MACE-MPA-0+D3(BJ) (machine-learned potential) predicts that barium strontium nickel oxide (BaSr<sub>2</sub>NiO<sub>4</sub>) (space group C2/c) (P = 5 GPa) has a lowest zone-centre optic mode frequency (negative when imaginary) of 58.82 cm-1. PET-OMat-S (machine-learned potential) gives IrPtSn$_{4}$ (space group P4/mmm) (-0.8% isotropic strain within the (001) plane) a lowest zone-centre optic mode frequency (negative when imaginary) of 73.84 cm-1. DFT-r2SCAN predicts that rock-salt AgCl (+0.8% [111] uniaxial strain) has a lowest zone-centre optic mode frequency (negative when imaginary) of 114.0 cm-1, a ⟨ε$_{∞}$⟩ of 4.521, an orientationally averaged refractive index in the long-wavelength limit of 2.126 and a Δn (n$_{e}$ − n$_{o}$) of 0.007. As measured, unstrained AgCl (Fm-3m) has a refractive index of 1.98 (approximate, over main infrared transmission range). As measured, unstrained AgCl (NaCl type, Fm-3m) has an electronic permittivity of 4 (infrared reflectivity oscillator fit). PET-OMat-S (machine-learned potential) gives Cu$_{2}$Se$_{3}$Si (space group Imm2) (pressurized to 1 GPa) a lowest zone-centre optic mode frequency (negative when imaginary) of 54.26 cm-1. DFT-PBEsol gives Pt$_{2}$Te (space group P6$_{3}$/mmc) (ε = +4.5% along [1$\bar{1}$00], all other strain components zero) a lowest zone-centre optic mode frequency (negative when imaginary) of 45.77 cm-1. AM05 predicts that AgPdZn$_{2}$ (space group Fm$\bar{3}$m) has a lowest zone-centre optic mode frequency (negative when imaginary) of 138.2 cm-1. SevenNet-l3i5+D3(BJ) (machine-learned potential) predicts that ScAl2CNO (space group R-3m) (+3% uniaxial strain along [11-20]) has a lowest zone-centre optic mode frequency (negative when imaginary) of 106.7 cm-1. DFT-PBEsol predicts that As$_{4}$Cd$_{2}$GeSi (space group I$\bar{4}$) (pressurized to 3 GPa) has a lowest zone-centre optic mode frequency (negative when imaginary) of 35.57 cm-1. PET-OMat-S (machine-learned potential) predicts that AgSn$_{4}$ (space group I4/mmm) has a lowest zone-centre optic mode frequency (negative when imaginary) of 17.46 cm-1. MACE-MPA-0 (machine-learned potential) predicts that VPdSb (space group F-43m) (at 2.5 GPa) has a lowest zone-centre optic mode frequency (negative when imaginary) of 124.0 cm-1. DFT-HSE06 gives Be$_{4}$CdTe$_{5}$ (space group I$\bar{4}$m2) a lowest zone-centre optic mode frequency (negative when imaginary) of 42.53 cm-1. DFT-HSE06 gives AgF2 (space group P21/c) (-0.5% biaxial strain in the (001) plane) a lowest zone-centre optic mode frequency (negative when imaginary) of -382.7 cm-1. DFT-PBEsol predicts that AlO$_{6}$Sr$_{2}$Ta (space group P4/mmm) has a lowest zone-centre optic mode frequency (negative when imaginary) of 81.50 cm-1. r2SCAN+D3(BJ) gives Cl$_{5}$Cs$_{2}$NbO (space group I4mm) a lowest zone-centre optic mode frequency (negative when imaginary) of 25.93 cm-1, a ⟨ε$_{∞}$⟩ of 2.895, an orientationally averaged refractive index in the long-wavelength limit of 1.702 and a Δn (n$_{e}$ − n$_{o}$) of -0.069. DFT-r2SCAN gives CdHf$_{2}$Mg$_{2}$O$_{8}$Zn (space group Imm2) a lowest zone-centre optic mode frequency (negative when imaginary) of 76.50 cm-1. r2SCAN+rVV10 predicts that TiSTe (space group P-3m1) has a lowest zone-centre optic mode frequency (negative when imaginary) of 32.36 cm-1. DFT-HSE06 predicts that AlGaLiZn$_{2}$ (space group I$\bar{4}$m2) has a lowest zone-centre optic mode frequency (negative when imaginary) of 92.24 cm-1. DFT-r2SCAN gives NiSb$_{2}$ (space group Fm$\bar{3}$m) (same cell size and shape as PtSb$_{2}$) a lowest zone-centre optic mode frequency (negative when imaginary) of 78.47 cm-1. DFT-PBEsol gives Al$_{3}$PtZr$_{2}$ (space group Cmmm) a lowest zone-centre optic mode frequency (negative when imaginary) of 93.76 cm-1. DFT (LDA) predicts that CuNTi$_{2}$Zr (space group P4/mmm) has a lowest zone-centre optic mode frequency (negative when imaginary) of 110.1 cm-1. DFT-r2SCAN predicts that Cl$_{5}$Fr$_{2}$MoO (space group I4mm) has a lowest zone-centre optic mode frequency (negative when imaginary) of 24.70 cm-1. PET-MAD-S 1.6 (machine-learned potential) gives AlCuIr$_{2}$ (space group P4mm) a lowest zone-centre optic mode frequency (negative when imaginary) of 99.33 cm-1. vdW-DF3-opt1 gives LaRhTe (space group F$\bar{4}$3m) a lowest zone-centre optic mode frequency (negative when imaginary) of 102.1 cm-1. DFT-PBEsol gives O$_{6}$SnSrW (space group P312) a lowest zone-centre optic mode frequency (negative when imaginary) of 71.99 cm-1, a ⟨ε$_{∞}$⟩ of 4.226, an orientationally averaged refractive index in the long-wavelength limit of 2.056 and a Δn (n$_{e}$ − n$_{o}$) of -0.341. PET-MAD-S 1.6 (machine-learned potential) predicts that CaPPt$_{3}$ (space group P4mm) has a lowest zone-centre optic mode frequency (negative when imaginary) of 80.78 cm-1. rVV10 predicts that 3R-WS2 (space group R3m) (-2.4% uniaxial strain along [1-100], other dimensions held) has a lowest zone-centre optic mode frequency (negative when imaginary) of 282.0 cm-1. DFT-HSE06 gives BNb$_{2}$Ru$_{6}$ (space group Fm$\bar{3}$m) a lowest zone-centre optic mode frequency (negative when imaginary) of 115.8 cm-1. MACE-MPA-0 (machine-learned potential) predicts that HfNi$_{2}$P$_{2}$ (space group P$\bar{3}$m1) has a lowest zone-centre optic mode frequency (negative when imaginary) of 122.4 cm-1. r2SCAN+D3(BJ) predicts that S$_{2}$Ti (space group P6$_{3}$mc) (+2.4% isotropic strain within the (0001) plane) has a lowest zone-centre optic mode frequency (negative when imaginary) of 28.64 cm-1. DFT-HSE06 gives Cs$_{2}$FI$_{3}$V (space group Immm) (+1% [010] uniaxial strain) a lowest zone-centre optic mode frequency (negative when imaginary) of 27.55 cm-1. r2SCAN+D3(BJ) gives AsNa$_{2}$O$_{4}$Y (space group P2/m) a lowest zone-centre optic mode frequency (negative when imaginary) of -310.9 cm-1, a ⟨ε$_{∞}$⟩ of 4.516 and an orientationally averaged refractive index in the long-wavelength limit of 2.125. DFT-PBEsol predicts that CsRbNa2Ti2O6 (space group Amm2) has a lowest zone-centre optic mode frequency (negative when imaginary) of 26.12 cm-1, a ⟨ε$_{∞}$⟩ of 3.554 and an orientationally averaged refractive index in the long-wavelength limit of 1.885.